Computed values

* strontium bismuth oxide Sr₄Bi₂O (I4mm, tetragonal), mobile holes (h⁺): HSE06 + SOC (S²σ/τ)_max at room temperature subject to abs(S) ≥ 100 μV/K 4.6 ×10¹⁰ W/(m K² s)
* tungsten molybdenum sulfide WMoS₄ (P6̄m2, hexagonal), electron transport: HSE06 + SOC (S²σ/τ)_max at room temperature subject to abs(S) ≥ 100 μV/K 9.8 ×10¹⁰ W/(m K² s)
* copper aluminum tin selenide CuAlSnSe₄ (I4̄, tetragonal), at 300 K: r2SCAN+rVV10 third-order force as a percentage of the second-order force for classical thermal displacements 19, percent of heat-carrying phonon scattering due to four-phonon processes 10, percentage of κ_lat carried by phonon coherences 1
* Zn₂MoO₄(TeO₃) (P2₁, monoclinic), at 300 K: r2SCAN meta-GGA lattice thermal conductivity 1.4 W m⁻¹ K⁻¹, isotope-pure lattice thermal conductivity (LTC) 1.4 W m⁻¹ K⁻¹, κL at 100 nm grain size 1.2 W m⁻¹ K⁻¹, lattice component of thermal diffusivity 0.64 mm²/s, heat capacity at constant volume (Cv) 2.25 MJ/(m³ K), anharmonic linewidth/frequency (heat-capacity-weighted, %) 4.2